Relaxed structures from a DFT study of interstitial C in Ga3AlAs4 (P-43m)

They can include metastable forms and reference structures, such as a clean host or a free molecule. Learned potentials proposed many of the starting structures, and made any amorphous part.

A periodic cell (Al12As48CGa36, charge +1, atomic moments summing to 0.5 μB), relaxed in r2SCAN:
97
Lattice="5.6712 11.3425 5.6712 5.6712 5.6712 -11.3425 -5.6712 11.3425 -5.6712" pbc="T T T"
As 1.436 18.45 -14.788
Ga 3.006 16.769 -13.906
As 4.253 12.75 -12.756
As 4.293 18.452 -12.683
As 1.389 15.495 -12.642
Ga 2.863 14.108 -11.269
Al 0.007 17.02 -11.299
Al 5.695 16.991 -11.296
Ga 2.839 19.853 -11.271
As 4.255 9.944 -9.932
As 1.415 12.718 -9.896
As 7.087 12.77 -9.915
As -1.421 15.597 -9.924
As 4.258 15.582 -9.896
As 1.414 18.429 -9.89
As 4.278 21.283 -9.905
Ga 2.879 5.687 -8.548
Ga 2.834 11.336 -8.472
Ga 0.013 14.181 -8.523
Ga 5.687 14.181 -8.475
Ga 2.838 17.002 -8.484
Ga 5.69 19.853 -8.496
Ga 2.845 22.699 -8.498
Ga 5.675 25.531 -8.54
Ga 5.514 8.767 -8.228
As 1.389 9.926 -7.083
As -1.397 12.725 -7.15
As 4.254 12.768 -7.071
As 1.401 15.588 -7.083
As 7.108 15.608 -7.074
As 4.267 18.426 -7.094
As 1.42 21.285 -7.085
As 7.117 21.272 -7.088
As 4.27 24.119 -7.097
As 4.217 7.09 -7.017
As 7.125 10.038 -6.95
Ga -2.943 14.129 -5.903
Al 0.015 5.695 -5.704
Al -0.004 11.364 -5.662
Ga 2.829 14.186 -5.666
Ga 8.58 14.238 -5.663
Al -0.07 16.951 -5.675
Al 5.674 17.013 -5.67
Ga 2.817 19.821 -5.695
Ga 8.518 19.831 -5.676
Al 5.685 22.683 -5.695
Ga 2.801 8.555 -5.629
Al 5.673 11.439 -5.583
C -4.255 12.748 -5.241
As 1.402 7.106 -4.254
As -1.419 9.909 -4.27
As -1.543 15.5 -4.299
As 4.254 15.603 -4.255
As 10.062 15.714 -4.312
As 1.384 18.378 -4.301
As 7.098 18.433 -4.263
As 4.264 21.245 -4.313
As 4.26 9.952 -4.23
As 1.412 12.765 -4.247
As 7.14 12.837 -4.221
Ga 2.842 5.703 -2.866
Ga -0.035 14.178 -2.868
Ga 2.818 17.012 -2.855
Ga -0.004 19.807 -2.891
Ga 5.665 19.849 -2.858
Ga 2.857 22.656 -2.902
Ga 0.002 8.506 -2.82
Ga 5.668 8.521 -2.812
Ga 2.833 11.358 -2.817
Ga 5.688 14.221 -2.82
As 1.36 4.319 -1.506
As 1.455 21.2 -1.518
As 4.244 7.086 -1.417
As 1.414 9.931 -1.41
As 4.262 12.782 -1.423
As 1.389 15.593 -1.447
As 7.13 15.634 -1.426
As -1.41 18.434 -1.429
As 4.253 18.43 -1.443
Al 0.128 22.753 -0.225
Al 0.014 5.691 0.005
Ga 2.834 8.508 -0.001
Al 5.664 11.352 -0.007
Ga 2.817 14.183 -0.03
Ga 8.511 14.182 -0.011
Al 0 17.013 -0.016
Ga 2.828 19.826 -0.024
As 4.254 9.925 1.405
As 1.421 12.77 1.415
As 7.089 12.765 1.4
As 4.241 15.627 1.352
As 1.417 18.426 1.404
Ga 2.834 5.673 2.828
Ga 2.826 11.335 2.814
Ga 5.637 14.203 2.766
Ga 2.845 17.012 2.817
As 4.233 12.785 4.189

A periodic cell (Al6As24CGa18, charge +2), relaxed in r2SCAN with forces of up to 0.30 eV/Å left:
49
Lattice="-5.6712 -5.6712 5.6712 -5.6712 5.6712 5.6712 -5.6712 0 -11.3425" pbc="T T T"
As -7.111 1.426 -7.109
As -9.781 -1.263 -6.795
Al -5.654 0.029 -5.709
Ga -8.514 2.861 -5.708
Al -11.355 5.618 -5.561
Ga -8.412 -2.844 -5.531
Al -11.369 0.104 -5.539
As -9.97 -4.216 -4.236
As -6.991 -1.384 -4.225
As -9.903 1.498 -4.211
As -12.789 4.193 -4.2
Ga -2.767 0.077 -2.982
Ga -8.466 0.032 -2.875
Ga -11.412 -2.784 -2.84
Ga -11.34 2.836 -2.769
As -4.157 -1.372 -1.574
As -9.932 -1.362 -1.498
As -7.056 1.454 -1.463
As -12.784 1.44 -1.381
As -9.908 4.263 -1.409
Ga -8.556 -2.916 -0.253
Al -5.542 0.061 -0.189
Al -11.326 -0.001 -0.022
Ga -8.47 2.846 -0.024
As -6.927 -1.57 1.116
As -9.892 -4.189 1.336
As -12.759 -1.407 1.367
As -9.812 1.348 1.371
As -4.311 1.394 1.45
As -7.022 4.288 1.352
C -5.666 -2.809 1.805
Ga -11.331 -2.811 2.765
Ga -8.354 -0.123 2.758
Ga -14.224 -0.037 2.762
Ga -2.851 -0.004 2.826
Ga -11.236 2.804 2.762
Ga -5.683 2.873 2.828
Ga -5.661 -2.823 3.725
As -12.747 1.397 4.08
As -9.864 -1.439 4.182
As -7.048 1.378 4.209
As -7.254 -4.366 4.491
Al -11.387 -0.03 5.463
Ga -8.411 2.935 5.495
Ga -8.6 -2.771 5.792
As -10.073 1.591 6.849
As -7.2 -1.296 7.143
Ga -8.657 0.161 8.55
As -9.977 -1.378 9.93

A periodic cell (Al6As24CGa18, atomic moments summing to 1.1 μB), relaxed in r2SCAN with forces of up to 0.11 eV/Å left:
49
Lattice="-5.6712 -5.6712 5.6712 -5.6712 5.6712 5.6712 -5.6712 0 -11.3425" pbc="T T T"
As -7.113 -1.431 -9.867
As -7.106 1.376 -7.089
As -9.918 4.219 -7.06
Ga -8.594 -2.864 -5.732
Al -5.729 -0.075 -5.684
Ga -8.501 2.783 -5.667
Al -11.348 5.603 -5.622
As -9.936 -4.29 -4.25
As -7.199 -1.435 -4.284
As -9.938 1.381 -4.255
As -12.661 -1.442 -4.216
As -4.326 1.282 -4.229
Ga -11.275 -2.87 -2.763
Ga -5.8 -2.814 -2.842
Ga -14.13 -0.087 -2.814
Ga -2.89 -0.089 -2.792
Ga -8.546 -0.033 -2.805
Ga -11.367 2.784 -2.835
As -7.113 1.491 -1.495
As -4.333 -1.471 -1.374
As -12.764 1.38 -1.409
As -9.949 4.224 -1.441
As -9.821 -1.499 -1.285
Al -5.529 0.252 -0.148
Al -11.319 -0.022 -0.001
Ga -8.521 2.847 -0.001
Ga -8.419 -3.112 0.101
C -7.085 -2.465 1.401
As -12.754 -1.438 1.367
As -10.016 1.506 1.422
As -4.18 1.514 1.421
As -7.103 4.241 1.426
As -7.057 -0.625 1.483
Ga -5.777 -3.128 2.728
Ga -11.335 -2.829 2.763
Ga -14.188 -0.068 2.789
Ga -2.887 -0.024 2.846
Ga -5.683 2.843 2.847
Ga -8.696 0.249 3.016
As -4.386 -1.507 4.13
As -9.886 -1.475 4.234
As -12.748 1.287 4.198
As -7.121 -4.386 4.315
As -7.1 1.501 4.35
Al -11.32 -0.082 5.647
Al -5.664 -0.031 5.642
Ga -8.395 -2.813 5.685
Ga -8.546 2.855 5.763
As -9.861 1.27 7.076

A periodic cell (Al6As24CGa18, atomic moments summing to 1.1 μB), relaxed in r2SCAN with forces of up to 0.26 eV/Å left:
49
Lattice="-5.6712 -5.6712 5.6712 -5.6712 5.6712 5.6712 -5.6712 0 -11.3425" pbc="T T T"
As -7.124 1.507 -7.094
As -9.839 -1.279 -6.982
Al -5.74 0.047 -5.709
Ga -8.553 2.912 -5.659
Ga -8.474 -2.799 -5.64
Al -11.345 0.077 -5.61
As -4.332 1.454 -4.298
As -9.862 -4.16 -4.152
As -7.08 -1.391 -4.241
As -12.749 -1.323 -4.178
As -9.935 1.49 -4.219
Ga -3.223 -0.393 -3.212
Ga -8.529 0 -2.853
Ga -11.382 2.931 -2.866
Ga -5.741 -2.87 -2.813
Ga -11.323 -2.745 -2.779
As -4.349 -1.474 -1.374
As -7.077 1.345 -1.449
As -12.761 1.472 -1.421
As -9.964 4.274 -1.408
As -9.9 -1.372 -1.348
Ga -8.575 2.706 -0.126
Al -11.368 0.036 0.023
Ga -8.467 -2.818 0.056
Al -5.677 0.009 0.076
As -7.141 4.071 1.228
As -12.765 -1.396 1.449
As -1.423 -1.276 1.366
As -9.954 1.421 1.442
As -4.196 1.479 1.377
As -7.068 -1.431 1.542
Ga -2.842 0.073 2.827
Ga -5.659 2.879 2.837
Ga -11.339 -2.807 2.897
Ga -14.18 0.003 2.883
Ga -8.524 0.024 2.87
Ga -5.708 -2.718 3.198
As -6.897 -5.128 3.412
As -9.849 -1.444 4.322
As -12.764 1.39 4.313
As -7.087 1.458 4.271
C -6.72 -3.772 4.718
Al -5.749 -5.284 5.726
Ga -8.24 -2.849 5.653
Al -11.311 -0.005 5.733
Ga -8.505 2.866 5.71
As -9.989 1.516 7.201
Ga -8.552 0.058 8.544
As -10.017 -1.277 9.999

A periodic cell (Al12As48CGa36, charge -2), relaxed in r2SCAN:
97
Lattice="5.6712 11.3425 5.6712 5.6712 5.6712 -11.3425 -5.6712 11.3425 -5.6712" pbc="T T T"
Ga 0.007 14.198 -14.161
Ga 2.841 17.012 -14.166
Ga 2.879 11.357 -14.123
Ga 2.906 22.623 -13.816
As 4.178 18.516 -12.754
As 4.324 12.72 -12.67
As 1.429 15.597 -12.736
C 1.911 21.713 -12.344
Ga 2.756 20.175 -11.483
Al 0.011 11.363 -11.33
Ga 2.857 14.168 -11.328
Al 0.006 17.021 -11.33
Al 5.714 11.265 -11.156
As 4.04 9.813 -10.094
As 1.437 18.537 -10.036
As 1.438 12.755 -9.896
As -1.414 15.614 -9.9
As 4.266 15.616 -9.932
As 7.063 18.437 -9.949
As 4.269 21.324 -9.929
As 7.19 12.722 -9.817
Ga 5.369 8.15 -8.761
Ga 2.795 17.067 -8.58
Ga 5.623 19.867 -8.56
Ga 0.003 8.511 -8.507
Ga 2.905 11.315 -8.491
Ga -2.799 11.375 -8.498
Ga 5.667 14.146 -8.516
Ga 0.007 14.184 -8.496
Ga 2.845 22.731 -8.514
As 6.126 10.185 -8.054
As 7.01 21.283 -7.155
As 4.136 6.939 -7.08
As 1.433 9.921 -7.085
As -1.405 12.783 -7.051
As 7.083 15.593 -7.1
As 1.382 15.659 -7.103
As 4.238 18.435 -7.12
As 9.891 18.408 -7.117
As 1.415 21.285 -7.11
As 4.257 24.128 -7.064
As 4.317 12.736 -7.028
Al 5.994 11.216 -5.811
Ga 8.34 19.788 -5.797
Ga 2.836 2.87 -5.66
Ga -2.823 8.536 -5.657
Ga 2.88 8.519 -5.676
Al 0.026 11.345 -5.663
Ga 2.846 14.205 -5.748
Ga 8.513 14.191 -5.651
Al 5.625 16.983 -5.7
Ga 2.829 19.858 -5.695
Al -0.005 5.696 -5.649
Ga -2.85 14.193 -5.614
Al -0.062 17.022 -5.648
As 4.365 9.956 -4.344
As -4.264 12.632 -4.337
As 1.443 12.788 -4.287
As 4.218 15.601 -4.259
As 1.419 18.428 -4.275
As 7.02 18.386 -4.277
As 4.258 21.275 -4.263
As 1.431 7.104 -4.244
As -1.391 9.932 -4.235
As 7.073 12.793 -4.24
As -1.467 15.629 -4.167
As 9.92 15.606 -4.247
Ga 5.663 8.498 -2.865
Ga 2.881 11.334 -2.912
Ga -0.006 14.163 -2.855
Ga 0.046 19.891 -2.877
Ga -0.002 2.842 -2.812
Ga 2.829 5.682 -2.801
Ga 0.005 8.493 -2.8
Ga 5.638 14.173 -2.845
Ga 8.41 16.936 -2.845
Ga 2.825 17.02 -2.829
As 1.453 21.273 -1.46
As 1.409 4.257 -1.375
As 4.232 7.129 -1.4
As 1.423 9.97 -1.448
As 4.241 12.753 -1.426
As 1.399 15.609 -1.41
As 7.015 15.571 -1.396
As 4.247 18.446 -1.409
As -1.292 18.553 -1.368
Al -0.045 11.387 -0.051
Al -0.02 22.627 -0.067
Ga 2.783 8.53 0.033
Al 5.686 11.364 -0.011
Ga 2.826 14.187 -0.007
Al 0.044 17.069 0.042
As 4.27 9.947 1.386
As 7.1 12.779 1.426
As 4.254 15.604 1.428
As 1.47 18.459 1.465
Ga 2.819 11.326 2.799

A periodic cell (Al6As24CGa18, charge -2), relaxed in r2SCAN with forces of up to 0.24 eV/Å left:
49
Lattice="-5.6712 -5.6712 5.6712 -5.6712 5.6712 5.6712 -5.6712 0 -11.3425" pbc="T T T"
Ga -8.422 -0.047 -8.521
As -6.954 1.247 -7.012
Ga -8.467 -2.787 -5.749
Al -11.315 -0.093 -5.683
Ga -8.402 2.759 -5.733
Al -11.322 5.65 -5.683
Al -5.51 -0.285 -5.456
As -9.861 -4.212 -4.376
As -9.854 1.307 -4.348
As -12.718 -1.484 -4.21
As -7.177 -1.452 -4.151
As -4.266 1.402 -4.163
Ga -11.354 2.758 -3.129
Ga -11.295 -2.952 -2.811
Ga -14.106 -0.012 -2.798
Ga -8.53 -0.014 -2.76
Ga -2.834 -0.034 -2.798
Ga -5.675 2.809 -2.766
As -10.326 4.618 -2.105
As -9.931 -1.462 -1.394
As -15.533 -1.441 -1.377
As -4.352 -1.439 -1.438
As -12.656 1.458 -1.45
As -7.179 1.47 -1.333
C -10.062 3.979 -0.336
Ga -8.541 -2.912 0.02
Al -11.286 0.001 0.005
Al -5.727 0.004 0.02
Ga -8.615 2.887 0.173
As -12.661 -1.476 1.358
As -7.109 -1.476 1.422
As -9.912 1.31 1.54
As -4.236 1.366 1.46
As -7.044 4.19 1.547
Ga -14.093 -0.017 2.648
Ga -5.663 -2.889 2.814
Ga -11.417 2.744 2.846
Ga -8.517 -0.104 2.912
Ga -5.614 2.791 2.916
As -4.242 -1.437 4.177
As -7.085 -4.269 4.271
As -12.799 1.315 4.283
As -7.084 1.352 4.287
As -9.933 -1.478 4.353
Ga -8.61 2.793 5.588
Ga -8.499 -2.885 5.731
Al -11.377 -0.071 5.739
As -7.183 4.201 6.918
As -9.915 1.348 7.094

A periodic cell (Al6As24CGa18, charge -2), relaxed in r2SCAN with forces of up to 0.18 eV/Å left:
49
Lattice="-5.6712 -5.6712 5.6712 -5.6712 5.6712 5.6712 -5.6712 0 -11.3425" pbc="T T T"
Ga -8.389 -0.044 -8.564
As -9.861 -1.365 -7.071
As -6.869 1.227 -7.085
Ga -8.509 2.349 -5.72
Ga -8.438 -2.721 -5.596
Al -11.353 -0.06 -5.583
Al -5.471 -0.07 -5.596
As -12.567 4.321 -4.414
As -7.012 -1.361 -4.157
As -9.948 -3.981 -4.119
As -12.869 -1.272 -4.056
As -9.916 1.284 -4.114
As -4.248 1.437 -4.126
Ga -11.176 3.01 -2.907
Ga -2.786 0.036 -2.751
Ga -11.407 -2.678 -2.71
Ga -8.461 -0.036 -2.656
Ga -14.185 0.363 -2.5
As -4.19 -1.443 -1.373
As -6.991 1.448 -1.425
As -12.546 1.743 -1.393
As -9.734 4.279 -1.422
As -9.923 -1.411 -1.251
C -15.054 -0.452 -0.869
Al -5.651 -0.031 -0.014
Al -11.433 0.05 0.006
Al -16.699 0.196 -0.049
Ga -8.448 2.749 0.024
Ga -8.492 -2.927 0.068
As -13.618 -0.987 0.565
As -7.1 -1.404 1.424
As -4.253 1.335 1.429
As -9.952 1.368 1.462
As -7.099 4.228 1.475
Ga -11.627 -2.494 2.539
Ga -14.162 0.104 2.75
Ga -5.673 -2.758 2.871
Ga -8.6 -0.109 2.907
Ga -5.845 2.66 2.864
Ga -11.29 2.837 2.884
As -3.87 3.504 3.801
As -7.019 -4.187 4.331
As -9.984 -1.53 4.303
As -7.174 1.269 4.316
As -12.689 1.384 4.274
Al -11.277 -0.048 5.737
Ga -8.446 2.813 5.72
Ga -8.499 -2.8 5.806
As -9.921 1.471 7.166

A periodic cell (Al6As24CGa18, charge -1, atomic moments summing to 0.5 μB), relaxed in r2SCAN with forces of up to 0.20 eV/Å left:
49
Lattice="-5.6712 -5.6712 5.6712 -5.6712 5.6712 5.6712 -5.6712 0 -11.3425" pbc="T T T"
As -7.102 -1.386 -9.902
As -7.082 1.345 -6.961
As -10.011 4.317 -6.991
Ga -8.62 2.782 -5.665
Al -11.392 -5.609 -5.605
Ga -8.523 -2.721 -5.608
Al -5.654 -0.053 -5.611
As -10.064 1.319 -4.266
As -9.959 -4.163 -4.206
As -7.08 -1.39 -4.165
As -13.22 -1.847 -3.489
Ga -2.79 -0.045 -2.918
Ga -8.534 0.039 -2.818
Ga -11.347 2.856 -2.84
Ga -11.26 -2.846 -2.578
Ga -14.173 0.135 -2.604
As -7.055 1.426 -1.452
As -4.205 -1.398 -1.436
As -9.911 4.274 -1.441
As -9.848 -1.365 -1.294
As -12.738 1.553 -1.291
Ga -8.475 2.843 -0.064
Ga -8.422 -2.812 0.042
Al -11.36 0.025 0.037
Al -5.58 0.065 -0.012
As -4.086 1.57 1.262
As -7.043 4.252 1.329
As -9.893 -4.252 1.396
As -12.833 -1.427 1.371
As -6.983 -1.377 1.4
As -9.908 1.468 1.383
Ga -11.375 -2.821 2.746
Ga -5.558 2.899 2.74
Ga -5.55 -2.844 2.763
Ga -14.18 0.042 2.816
Ga -8.459 0.063 2.76
Ga -2.824 0.094 2.799
Ga -11.309 2.845 2.857
As -6.998 -4.319 4.092
As -9.968 -1.354 4.071
As -7.026 1.503 4.128
As -4.205 -1.376 4.193
As -12.727 1.43 4.253
Ga -8.342 -2.699 5.265
Al -5.825 -0.107 5.526
Al -11.279 0.005 5.629
Ga -8.428 2.853 5.619
C -7.115 -1.406 6.067
As -9.806 1.39 7.041

A periodic cell (Al6As24CGa18, charge -1, atomic moments summing to 0.5 μB), relaxed in r2SCAN with forces of up to 0.19 eV/Å left:
49
Lattice="-5.6712 -5.6712 5.6712 -5.6712 5.6712 5.6712 -5.6712 0 -11.3425" pbc="T T T"
Ga -8.526 0.251 -8.356
As -9.818 -1.432 -7.115
As -7.038 1.515 -6.954
As -9.992 4.232 -6.981
Al -11.25 -5.448 -5.679
Ga -8.399 -2.829 -5.653
Al -11.266 -0.085 -5.682
Al -5.628 -0.028 -5.655
Ga -8.535 2.839 -5.56
As -9.834 -4.168 -4.206
As -6.974 -1.462 -4.208
As -12.745 -1.421 -4.225
As -9.858 1.29 -4.215
As -4.226 1.377 -4.215
Ga -11.461 2.646 -2.944
Ga -11.318 -2.816 -2.8
Ga -14.211 -0.089 -2.751
Ga -8.42 -0.077 -2.795
Ga -5.667 2.792 -2.818
Ga -2.815 -0.018 -2.745
As -10.023 4.18 -1.506
As -9.879 -1.447 -1.368
As -7.032 1.37 -1.383
As -12.753 1.302 -1.349
As -4.077 -1.539 -1.249
Ga -8.464 -2.905 0.012
Al -5.548 -0.017 0.03
Ga -8.563 2.786 -0.048
Al -11.327 -0.068 0.058
As -1.863 -0.633 1.027
As -7.042 -1.433 1.345
As -9.915 1.37 1.431
As -7.188 4.239 1.403
As -12.765 -1.434 1.489
As -4.317 1.545 1.488
Ga -5.61 -2.784 2.767
Ga -8.484 -0.09 2.778
Ga -14.191 -0.021 2.876
Ga -11.227 2.827 2.922
Ga -5.771 2.897 2.867
As -7.021 -4.142 4.183
As -9.911 -1.451 4.247
As -7.026 1.245 4.175
As -12.729 1.377 4.257
Ga -8.482 -2.843 5.687
Al -11.38 -0.089 5.674
Ga -8.351 2.424 5.809
As -9.996 1.247 7.146
C -7.09 3.236 7.074

A periodic cell (Al6As24CGa18, charge +1, atomic moments summing to 0.5 μB), relaxed in r2SCAN with forces of up to 0.32 eV/Å left:
49
Lattice="-5.6712 -5.6712 5.6712 -5.6712 5.6712 5.6712 -5.6712 0 -11.3425" pbc="T T T"
Ga -8.428 -0.027 -8.506
As -9.838 -1.394 -7.068
As -7.045 1.376 -7.063
Ga -8.492 -2.88 -5.66
Ga -8.518 2.79 -5.685
Al -11.303 -0.078 -5.624
Al -5.643 -0.063 -5.638
As -9.964 -4.292 -4.28
As -9.911 1.394 -4.261
As -7.059 -1.489 -4.234
As -12.758 -1.398 -4.171
Ga -8.482 -0.022 -2.892
Ga -11.341 -2.882 -2.837
Ga -14.198 -0.025 -2.771
Ga -2.827 0.821 -2.829
Ga -11.343 2.787 -2.841
As -4.123 -1.731 -1.541
As -9.924 -1.4 -1.499
As -7.042 1.354 -1.469
As -12.766 1.395 -1.41
As -9.927 4.189 -1.403
Ga -8.476 -2.735 -0.097
Al -5.524 -0.05 -0.137
Ga -8.565 2.653 -0.055
Al -11.38 -0.082 -0.046
As -10.046 -4.005 1.295
As -7.011 -1.401 1.345
As -12.84 -1.402 1.401
As -9.956 1.264 1.383
As -4.182 1.342 1.384
As -7.236 3.948 1.554
Ga -5.563 -2.725 2.812
Ga -8.502 -0.056 2.837
Ga -14.253 -0.026 2.832
Ga -11.389 2.637 2.793
Ga -11.439 -2.733 2.862
Ga -5.626 2.646 2.87
C -8.49 4.594 2.878
As -4.282 4.182 4.237
As -10 -1.395 4.329
As -12.826 1.338 4.29
As -7.053 1.271 4.287
As -6.951 -3.987 4.383
Al -5.698 5.612 5.637
Ga -8.459 2.643 5.729
Ga -8.536 -2.73 5.769
Al -11.49 -0.051 5.819
As -7.091 4.186 7.065
As -9.969 1.348 7.152

A periodic cell (Al6As24CGa18, charge +1, atomic moments summing to 0.5 μB), relaxed in r2SCAN with forces of up to 0.21 eV/Å left:
49
Lattice="-5.6712 -5.6712 5.6712 -5.6712 5.6712 5.6712 -5.6712 0 -11.3425" pbc="T T T"
As -6.966 1.524 -7.218
As -9.87 -1.362 -7.134
Ga -8.462 -2.826 -5.773
Ga -8.448 2.888 -5.82
Al -5.676 0.042 -5.746
As -9.861 -4.289 -4.393
As -9.927 1.52 -4.427
As -7.073 -1.409 -4.339
As -4.312 1.305 -4.145
Ga -11.218 -2.766 -3.1
Ga -8.654 -0.022 -3.079
Ga -11.302 2.877 -2.929
Ga -5.698 -2.7 -2.766
Ga -2.821 -0.066 -2.789
Ga -5.746 2.793 -2.806
C -9.962 -1.38 -2.363
As -7.235 1.332 -1.47
As -12.721 1.438 -1.532
As -9.932 4.261 -1.451
As -7.091 -4.244 -1.443
As -4.256 -1.387 -1.338
As -9.856 -1.365 -0.56
Al -5.724 0.03 -0.015
Ga -8.523 2.849 -0.028
Al -11.499 0.297 0.214
Ga -8.344 -3.115 0.291
As -12.776 -1.418 1.404
As -1.4 -1.387 1.368
As -4.268 1.433 1.371
As -7.097 4.261 1.381
As -7.061 -1.402 1.473
As -9.938 1.566 1.525
Ga -5.6 -2.833 2.845
Ga -14.209 0.022 2.817
Ga -8.557 0.004 2.845
Ga -2.785 0.063 2.776
Ga -5.671 2.844 2.776
As -7.071 -4.245 4.213
As -9.97 -1.44 4.232
As -7.108 1.447 4.192
Ga -8.518 -2.85 5.611
Al -5.674 0.045 5.572
Al -11.342 0.004 5.652
Ga -8.49 2.832 5.667
As -7.096 -1.382 6.96
As -9.91 1.418 7.054
Ga -8.489 -0.014 8.436
As -9.916 -1.4 9.836
Al -11.331 -0.013 11.263

A periodic cell (Al6As24CGa18, atomic moments summing to 1.1 μB), relaxed in r2SCAN with forces of up to 0.22 eV/Å left:
49
Lattice="-5.6712 -5.6712 5.6712 -5.6712 5.6712 5.6712 -5.6712 0 -11.3425" pbc="T T T"
Ga -8.476 -0.005 -8.482
As -9.92 -1.421 -7.062
As -7.157 1.509 -7.053
Al -5.715 0.065 -5.656
Ga -8.567 3.087 -5.697
Ga -8.482 -2.791 -5.624
Al -11.347 -0.007 -5.622
As -9.928 1.5 -4.306
As -7.076 -1.379 -4.225
As -4.247 1.416 -4.222
As -9.858 -4.168 -4.146
As -12.803 -1.384 -4.144
Ga -8.535 0.037 -2.865
Ga -11.365 2.869 -2.881
Ga -11.351 -2.807 -2.785
Ga -5.685 -2.843 -2.819
Ga -2.81 -0.03 -2.815
Ga -5.68 2.802 -2.794
Ga -14.108 -0.035 -2.474
As -10.021 4.326 -1.479
As -9.923 -1.38 -1.393
As -4.255 -1.449 -1.412
As -7.137 1.405 -1.409
As -7.059 -4.248 -1.35
As -12.666 1.512 -1.328
C -15.156 -1.04 -0.934
Ga -8.691 2.815 -0.132
Ga -8.512 -2.822 0.022
Al -5.703 -0.054 -0.032
Al -16.667 -0.048 0.061
Al -11.331 0.005 0.061
As -7.284 4.177 1.239
As -7.086 -1.436 1.45
As -4.237 1.327 1.357
As -9.934 1.409 1.447
As -12.724 -1.408 1.489
Ga -6.077 2.426 2.466
Ga -5.661 -2.867 2.866
Ga -8.57 -0.079 2.854
Ga -14.13 0.024 2.888
As -5.152 4.425 3.432
As -6.995 -4.321 4.328
As -9.945 -1.468 4.307
As -7.181 1.32 4.299
Ga -8.461 -2.844 5.705
Al -11.328 -0.03 5.741
Ga -8.519 2.834 5.726
As -7.032 4.303 7.032
As -9.867 1.347 7.209

A periodic cell (Al6As24CGa18, charge -1, atomic moments summing to 0.5 μB), relaxed in r2SCAN with forces of up to 0.22 eV/Å left:
49
Lattice="-5.6712 -5.6712 5.6712 -5.6712 5.6712 5.6712 -5.6712 0 -11.3425" pbc="T T T"
Ga -8.458 -0.012 -8.51
As -9.92 -1.404 -7.069
As -7.171 1.5 -7.039
Ga -8.622 3.119 -5.755
Al -5.706 0.066 -5.657
Ga -8.484 -2.784 -5.632
Al -11.368 -0.022 -5.609
As -9.924 1.494 -4.32
As -12.67 4.306 -4.33
As -7.07 -1.383 -4.224
As -4.236 1.418 -4.218
As -9.855 -4.164 -4.145
As -12.813 -1.387 -4.118
Ga -8.541 0.035 -2.87
Ga -11.35 2.87 -2.889
Ga -11.358 -2.823 -2.776
Ga -2.772 -0.031 -2.807
Ga -5.688 2.804 -2.803
Ga -14.14 -0.02 -2.456
As -10.005 4.323 -1.476
As -4.243 -1.457 -1.428
As -9.937 -1.38 -1.394
As -7.133 1.396 -1.415
As -7.041 -4.253 -1.324
As -12.66 1.519 -1.332
C -15.191 -1.002 -0.967
Ga -8.681 2.803 -0.121
Ga -8.516 -2.819 0.018
Al -5.698 -0.072 -0.042
Al -16.656 -0.018 0.011
Al -11.346 0 0.066
As -4.234 1.289 1.331
As -7.273 4.139 1.265
As -12.754 -1.422 1.476
As -7.089 -1.438 1.452
As -9.938 1.393 1.45
Ga -5.965 2.428 2.568
Ga -5.659 -2.869 2.867
Ga -8.579 -0.09 2.872
Ga -14.117 0.037 2.897
Ga -11.348 2.816 2.856
As -5.227 4.486 3.346
As -9.975 -1.466 4.319
As -7.193 1.283 4.304
As -7.003 -4.288 4.351
Ga -8.477 -2.831 5.713
Ga -8.505 2.834 5.719
Al -11.327 -0.044 5.803
As -9.842 1.367 7.208
